compound & space group & case & theory & remark & result & observed \\
\hline
Zr$_{3}$AlS & Cmcm, no. 63 & neutral Al-on-Zr antisite defect (15-fold site), 30-atom cell, from the pure elements & r2SCAN meta-GGA & - & defect formation energy 1.89 eV & - \\
ScBiO3 & P21/c & (001) surface, 11.3 Å film & HSE06 hybrid DFT & - & surface energy σ 0.38 J/m² & - \\
Mg$_{3}$Pt$_{2}$PdGa$_{3}$ & P31m, no. 157 & neutral vacant Ga site, 27-atom cell, from the pure elements & DFT (PBEsol) & - & defect formation energy 1.54 eV & - \\
paraguanajuatite (bismuth selenide) & - & Ta at the Bi position, 1 in 14 & HSE06 hybrid DFT & doubtful: the moment doesn't fit the electron count, so bands are partly filled on this k-mesh & computed largest gap near E$_{F}$ 1.032 eV; computed energy gap between occupied and unoccupied states 0.000 eV; total spin magnetic moment of the cell 1.5 Bohr magnetons; maximum site-projected spin moment 0.814 Bohr magnetons & undoped Bi2Se3 (tetradymite, R-3m): band gap = 0.27 eV (298 K) \\
RuPdGeSi & Pmn2$_{1}$, no. 31 & - & SevenNet-l3i5 (machine-learned potential) & - & minimum optical phonon frequency ω$_{min}$ at the Γ point (imaginary modes negative) 78.95 1/cm & - \\
SnGeSi$_{2}$O$_{8}$ & P2, no. 3 & neutral vacant Si site (site 1 of 2), 24-atom cell, from the pure elements & HSE06 hybrid DFT & - & defect formation energy 14.98 eV & - \\
Pt3Si & C2/m & As substituting for Si, 1 in 8 & r2SCAN meta-GGA & - & a-axis length 7.710 Å; unit-cell edge length b 7.868 Å; lattice parameter c 5.401 Å; mean dopant–neighbour distance over the 6 closest atoms 2.477 Å; ΔV$_{atom}$/V$_{atom}$ 0.880 % & - \\
kyanite (Al$_{2}$SiO$_{5}$) & - & Be at the Si position (site 1 of 2), 1 in 4 & DFT (PBEsol) & - & total spin magnetic moment of the cell 2 Bohr magnetons; maximum site-projected spin moment 0.357 Bohr magnetons & - \\